| Formula | Symmetry | Case | Functional | Formation energy per atom [eV atom⁻¹] |
|---|---|---|---|---|
| TiAsTe | No. 71 | - | r²SCAN+rVV10 | -0.79 |
| Y₄B₃ | No. 47 | no spin | r2SCAN | -0.36 |